{"compound": "Ag5Pd", "space_group": "R32", "method": "LDA", "density of states within about 0.2 eV of the Fermi level [states/eV per atom]": 0.283}
{"compound": "Ca6PtAg", "space_group": "Amm2", "system": "+1.5% uniaxial strain along [010]", "method": "PBEsol", "density of states within about 0.2 eV of the Fermi level [states/eV per atom]": 0.769, "energy relative to the unstrained cell [meV/atom]": 0.518, "uniaxial stress, positive in tension [GPa]": 0.376}